Computed values

Within DFT-r2SCAN, a Sb substitutional on S (site 3 of 3) in Cu2HgSiS4 [Pmn2_1] (substitution level 1/16) is found to have a substitution energy of 2.13 eV.
Within DFT-HSE06, a Pb substitutional on Sb in SnSbAs2 [R3m] (substitution level 1/7) (remark: doubtful: it includes the strain energy of another functional's geometry) is found to have a substitution energy of -0.08 eV.
Within PET-OMAD-S (machine-learned potential), a P substitutional on S (6-fold site) in Ca3Sc3ZnS8 [R-3m] (substitution level 1/16) is found to have a substitution energy of 1.24 eV.
An Au substitutional on Zn in Mg4NiZn [Fmmm] (substitution level 1/4) was studied in r²SCAN+SOC (remark: doubtful: it includes the strain energy of another functional's geometry), where its substitution energy equals -1.31 eV.
Within DFT (LDA), As substituting for Ge (site 5 of 8) in Sn3Si5Ge8 [R3m] (1 in 24) (remark: doubtful: it includes the strain energy of another functional's geometry) is found to have a substitution energy of 0.55 eV.
Within AM05, a Mg substitutional on Ag in NaAg3TiTe4 [P-43m] (substitution level 1/12) (remark: doubtful: it includes the strain energy of another functional's geometry) is found to have a substitution energy of -0.64 eV.
A Cd substitutional on Mg in SrMgAu5 [I-4m2] (substitution level 1/4) was studied in DFT-HSE06, where its substitution energy equals 0.72 eV.
Within DFT-PBEsol, a Zn substitutional on Co in ZrTaCoSi2 [I-4m2] (substitution level 1/5) is found to have a substitution energy of 0.47 eV.
Within WC, a Bi substitutional on Te (site 1 of 2) in InSbTe2 [R3m] (substitution level 1/14) (remark: doubtful: it includes the strain energy of another functional's geometry) is found to have a substitution energy of 0.37 eV.
Cl substituting for Se in YScSe2 [R-3m] (1 in 14) was studied in PET-OMat-S (machine-learned potential), where its substitution energy equals 0.66 eV.
Within DFT-PBEsol, a Fe substitutional on Ni (site 1 of 5) in TaNi14Ga [P4/mmm] (substitution level 1/28) is found to have a substitution energy of -0.52 eV.
Within PET-OMat-S (machine-learned potential), a Si substitutional on C in ZnC [P-3m1] (substitution level 1/18) (remark: doubtful: it includes the strain energy of another functional's geometry) is found to have a substitution energy of 3.14 eV.
Within rVV10, Se substituting for S (4-fold site) in Sc3S4 [P-1] (1 in 16) (remark: doubtful: it includes the strain energy of another functional's geometry) is found to have a substitution energy of 0.73 eV.
Within SCAN+rVV10, a Cl substitutional on Se (site 7 of 7) in a sheet of Sn4SSe7 (substitution level 1/21) (remark: doubtful: it includes the strain energy of another functional's geometry) is found to have a substitution energy of -0.87 eV.
A Ti substitutional on Hf (site 2 of 3) in Hf3Ta2NbC6 [P3m1] (substitution level 1/9) was studied in r²SCAN+SOC, where its substitution energy equals 0.33 eV.
A Fe substitutional on Cu in PdCu4In [F-43m] (substitution level 1/16) was studied in DFT-PBEsol, where its substitution energy equals 0.88 eV.
Within DFT-PBEsol, Ti substituting for Fe in FeSn2 [I4/mcm] (1 in 8) (remark: not the ground state) is found to have a substitution energy of -0.59 eV.
Within WC, a Ca substitutional on Ba (site 1 of 2) in Ba3ScRu2O9 [P-3m1] (substitution level 1/6) (remark: doubtful: it includes the strain energy of another functional's geometry) is found to have a substitution energy of 0.69 eV.
Within DFT-r2SCAN, a Co substitutional on Cu in Rh2Cu [P-3m1] (substitution level 1/9) is found to have a substitution energy of 0.27 eV.
Ti substituting for Sb in Cu3SbS4 [Pmn21] (1 in 4) was studied in r²SCAN+SOC (remark: doubtful: it includes the strain energy of another functional's geometry), where its substitution energy equals -3.67 eV.
Within r²SCAN+D3(BJ)-ATM, Cl substituting for C (site 2 of 5) in SiC [P3m1] (1 in 20) (remark: doubtful: the cell, or its vacuum, may be too small for this result) is found to have a substitution energy of 4.73 eV.
A Sn substitutional on In in Gd3InO6 [Cmc2_1] (substitution level 1/4) was studied in BEEF-vdW (remark: doubtful: it includes the strain energy of another functional's geometry), where its substitution energy equals 0.78 eV.
A Si substitutional on Ga (next to 6 Mg and 3 Sc) in MgScGa [P31m] (substitution level 1/9) was studied in DFT-PBEsol, where its substitution energy equals 0.10 eV.
Within optPBE-vdW, a Sn substitutional on Zn in Ag3Zn2Al6 [R-3m] (substitution level 1/8) (remark: doubtful: it includes the strain energy of another functional's geometry) is found to have a substitution energy of 0.61 eV.